First-principles data

Compound & Symmetry & Functional & Result \\
\hline
Na2CuHgF8 & P-1 & r2SCAN with spin–orbit coupling & spin part of the magnetisation 0.07 T \\
TaTi$_{2}$Zr & #123 & r2SCAN & absolute value of the nuclear quadrupole coupling constant of titanium 4.85 MHz; highest ν$_{NQR}$(Ti) 1.04 MHz; tantalum electric field gradient (V$_{zz}$) 14.4 ×10²¹ V/m²; asymmetry parameter of the electric field gradient at Ta 0.00; absolute value of the nuclear quadrupole coupling constant of tantalum 1104 MHz; highest ν$_{NQR}$(Ta) 237 MHz \\
GaIn$_{3}$Sr & #107 & r2SCAN & In–Ga nearest-neighbor distance 2.64 angstrom; Sr–In nearest-neighbor distance 3.64 angstrom \\
Ti$_{2}$Li$_{3}$Na$_{5}$S$_{8}$ & #15 & r2SCAN & effective electron mass at 9° to the a direction 2.0 m_0; m$_{e}$* along b 3.0 m_0; electron effective mass m$_{e}$* at 9° from the (001) normal 3.3 m_0 \\
Ir$_{2}$Mg$_{2}$SrB & #123 & r2SCAN & reflectance dip wavelength 570 nm; reflectance at the local minimum of the reflection spectrum 30 % \\
Al$_{9}$Au$_{2}$Ba$_{3}$ & #71 & r2SCAN & bare Drude plasma energy 3.00 eV; minimum principal-axis bare plasma energy ħω_p,min 2.67 eV; lowest plasmon energy ħω_pl 11.41 eV; solar absorptance at zero transmittance 41 %; T$_{vis}$ of a 10 nm film 17 %; bandwidth of hyperbolic dispersion 0.00 eV \\
GaZn$_{3}$O$_{4}$ & #121 & r2SCAN & shear modulus μ 41.2 GPa; tensile modulus 113 GPa; Poisson ratio (ν) 0.37; density ρ 5.65 g cm⁻³; bulk modulus under hydrostatic loading 142 GPa; universal anisotropic index 0.67 \\
AgCu$_{6}$ & #71 & r2SCAN & abs. cross section per particle volume (small sphere in water, 400–700 nm) 28 μm²/μm³; abs. cross section per particle volume (small sphere in water, 700–1350 nm) 1.1 μm²/μm³ \\